Computed values

According to r2SCAN on HSE06 geometries, Zr-site Ir in m-ZrO2 (charge +3, spin 2, about C1 symmetry, nucleus: O with 1 Ir at 1.88 Å and 2 Zr at 2.26 to 2.48 Å, 1.88 Å from the atom with the most spin) has a nuclear quadrupole coupling constant of ¹⁷O of -4.57 MHz and a N↑ − N↓ in the atom's Voronoi cell of 0.399 electrons.